Calculated properties

diamond cubic elemental silicon in Fd-3m, no. 227, O interstitial neighboring Te on a lattice site, charge +2, C1 but nearly Cs symmetry by HSE06 at r2SCAN's lattice -> mean distance from O to 2 Si neighbours (for the defect's O, 64-site cell, one k-point) 1.612 Å
pair of neutral In and Sb atoms in vacuum, lowest electronic state found, classical scattering by the repulsive part of the potential, by centre-of-mass energy by scalar-relativistic CCSD(T) (remark: not checked against measurements; less sure, as one determinant describes the pair poorly) -> momentum-transfer cross section (at 300 eV) 3.60 Å²
La–Ce co-doped polar o-phase ZrO$_2$ (Pca2_1) with La on 12.5% and Ce on 6.25% of cation sites, compensated by vacancies on 3.12% of O sites, stress-free, one quasi-random Zr26La4Ce2O62 cell by DFT-r2SCAN (remark: not checked against measurements; the polar phase is strongly distorted) -> mean optical permittivity 5.06
amorphous SiO$_2$ with 4.1 OH/nm², band of the antisymmetric deformation of CH3 bonded to C (2 modes per cell) at the reacting site after the step O-H* + Si(nPr)(OMe)3 → O-Si(nPr)(OMe)2* + MeOH, 1.5 nm² cell by r2SCAN+rVV10 (remark: one small patch, and a learned potential made the glass; the product may have lower forms) -> share of the named motion in the band 78 %
O_S in a puckered GeS single layer without substrate by r2SCAN+rVV10 (remark: such values missed their lab check) -> transition level above valence band (0/-1) 2.17 eV, transition level below conduction band (0/-1) -0.19 eV, transition level relative to the vacuum level (0/-1) -3.17 eV
LaMg2Cu9 in P63/mmc, r2SCAN structure by DFT-r2SCAN -> product ρλ of resistivity and mean free path (constant mean free path, along a) 21.9 ×10⁻¹⁶ Ω m², product ρλ of resistivity and mean free path (constant mean free path, along c) 11.3 ×10⁻¹⁶ Ω m², product ρλ of resistivity and mean free path (constant mean free path, from the conductivity's mean over directions) 16.7 ×10⁻¹⁶ Ω m²
subsurface C migration toward the (110) surface of W, 1.8 C atoms/nm², from its most stable site up to 2.15 Å deep to that on the surface by r2SCAN+rVV10 on rescaled rev-vdW-DF2 geometries -> overall barrier (without zero-point energy) 1.09 eV
CCHCHCHCC adsorbed on the Cu(111) surface by RPBE//rev-vdW-DF2 (remark: the same calculation in rev-vdW-DF2 missed its lab check) -> formation energy (against CH4(g) and H2(g)) 11.05 eV
gas-phase dissociative ionization e⁻ + ZrCl3(OMe) → ZrCl2(OMe)⁺ + Cl + 2 e⁻ by r2SCAN-D4//ωB97X-D3(BJ) (remark: not checked against measurements) -> thermochemical threshold energy at 0 K 12.10 eV
bare CoSi2(111), ending in a Si-Co-Si trilayer, surface Co atom (bonded to 7 Si, and to Si of the adsorbate; 0.5 Å below the adsorbate-free surface's top heavy atom; one of 2 alike) beside reacted Si2H6 (split into SiH3 (on Co) and SiH3 (on Co and Si)), coverage 0.91 per nm² by RPBE ΔSCF on r2SCAN+rVV10 geometries (remark: its lab check passed, but had no case like this; other products may be lower) -> core-level Co 2p3/2 binding-energy shift (relative to the substrate's own line) -0.02 eV
InGaZnO$_4$ in the amorphous phase, O atom (bonded to 2 Ga and 1 Zn; 2.82 Å from the defect) at an O vacancy holding one H (charge +1; as H on metal; the missing O was bonded to 2 Ga and 1 Zn; nearest metals Ga at 1.9 Å, Zn at 2.4 Å, Ga at 2.9 Å, Ga at 3.0 Å and In at 3.5 Å) by DFT-r2SCAN (remark: such values missed their lab check; a learned potential made the glass) -> quadrupole coupling C_Q of ¹⁷O 5.79 MHz, field-gradient asymmetry η 0.34
Ru(0001)-(2×2) with 0.25 ML of O in hcp sites, surface Ru atom (bonded to H and 9 Ru, and to Si of the adsorbate; 1.1 Å below the adsorbate-free surface's top heavy atom) beside reacted SiHCl3 (split into Cl2Si (on O and Ru), H (on Ru) and Cl (on Ru)), coverage 0.99 per nm² by r2SCAN+rVV10 (remark: other products may be lower) -> bond length Ru-H 1.81 Å, shortest bond length Ru-Ru 2.61 Å, longest bond length Ru-Ru 2.75 Å, bond length Ru-Si (to the adsorbate) 2.38 Å